compound & space group & case & theory & remark & result \\
\hline
Fe2PdNi6 & C2/m & (001) surface, 14.3 Å film & r²SCAN & doubtful: it includes the strain energy of another functional's geometry & γ$_{surf}$ 2.75 J/m^2 \\
Zr2TiAu & P4/mmm & neutral Ti vacancy, 32-atom cell & HSE & - & density of states N(E) averaged over approximately E$_F$ ± 0.4 eV 0.690 states/eV per atom \\
Mn-Al compound Mn$_2$Al & I4/mmm & (1 1 0) slab, 9.7 Å film & HSE & doubtful: it includes the strain energy of another functional's geometry & γ$_{surf}$ 2.27 J/m^2 \\
Sr2LuNbO6 & P21/c & (010) surface, 8.7 Å film & r²SCAN & - & γ$_{surf}$ 1.27 J/m^2 \\
Pt-Ni compound Pt$_5$Ni & Cmmm & - & r²SCAN & - & magnetization M 0.37 μB/atom \\
IrAl$_6$Si$_2$ (iridium aluminum silicide) & P31m & neutral Ir-on-Al antisite (4-fold site), 27-atom cell, from the pure elements & LAK & doubtful: it includes the strain energy of another functional's geometry & formation energy E$_f$ -0.74 eV \\
Cr2WMoN4 & P3m1 & - & GGA-PBEsol & - & bulk modulus B$_0$ 375 GPa \\
Cd$_3$Zn$_3$S$_4$Te$_2$ & Cm & - & HSE & - & theoretical largest energy gap near the Fermi level 1.346 eV; theoretical ε(lowest unoccupied) − ε(highest occupied) 1.346 eV \\
Na-Ca-Ni-In compound NaCaNi$_4$In$_4$ & P$\bar{1}$ & - & HISS & - & theoretical bandgap energy 0.00 eV \\
Y-Pd-Au compound YPd$_4$Au$_3$ & Pmma & substitutional Cd on the Pd site (site 1 of 2), 1 in 16 & HSE & - & density of states N(E) averaged over approximately E$_F$ ± 0.4 eV 0.246 states/eV per atom \\
Lu$_2$Sc$_2$InN$_5$ (lutetium scandium indium nitride) & C2 & - & OFR2 & doubtful: it includes the strain energy of another functional's geometry & E$_{form}$ -1.66 eV atom⁻¹ \\
La2Rh2Zn & C2/c & (001) surface, 11.5 Å film & optB88-vdW & - & density of states N(E) averaged over approximately E$_F$ ± 0.2 eV 0.658 states/eV per atom \\
coesite (SiO2) & C2/c & Be substituting for Si (site 2 of 2), 1 in 8 & SevenNet-l3i5 (machine-learned potential) & - & energy of substitution 5.71 eV \\
Ca$_6$PdSb$_2$ (calcium palladium antimonide) & P$\bar{6}$2m & - & LDA & - & density of states N(E) averaged over approximately E$_F$ ± 0.4 eV 0.611 states/eV per atom \\
Ir6CoGa5 & Immm & - & GGA-PBEsol & - & min. optical phonon freq. at Γ (imag. as negative) 77.03 cm-1 \\
Rh-Co compound RhCo & P4mm & (1 1 0) slab, 3.7 Å film & HSE & doubtful: the k-mesh, or the interpolation on it, may be too coarse & vacuum work function 4.42 eV \\